one Ni atom on free-standing monolayer 1T-PtS2 with one S vacancy in the upper face by rev-vdW-DF2 on r²SCAN+rVV10 geometries (remark: not checked against measurements; assumes that the spin changes freely) => activation energy for passing through the sheet from above, starting from the landing site 2.38 eV, Eb(bottom→top) through the sheet, referenced to the landing site 1.28 eV